Calculated properties

a Ga dangling bond (backed by three N) with added SH near the interface of SiO2 on the polar faces of GaN, 0.6 Å into the GaN from interface 1, the Ga face, (0001), of GaN against SiO2 by HISS (remark: one site in one model; the site was built around H, so may be tight; a lower structure may be missing; the passivant also bonds to other atoms; its depth differs with its charge; not checked against measurements) => binding energy (positive if bound) relative to a free SH radical, Fermi level at the VBM of GaN 1.43 eV
Si dangling bond (backed by three C) with added SH near the interface of Al2O3 on 4H-SiC(0001), 0.9 Å deep in 4H-SiC, interface 1, Si-face (0001) 4H-SiC/Al2O3 by DFT-HSE06 (remark: one site in one model; the site was built around H, so may be tight; a lower structure may be missing; the passivant also bonds to other atoms; a nearby site is lower; a lower state of another sort isn't counted; its depth differs with its charge; not checked against measurements) => dissociation energy into the defect plus a free SH radical (positive if bound), charge 0 conserved 1.30 eV, binding energy (positive if bound) relative to a free SH radical (Fermi level at mid-gap of 4H-SiC) 1.22 eV, binding energy (positive if bound) relative to a free SH radical (Fermi level at the CBM of 4H-SiC) 0.69 eV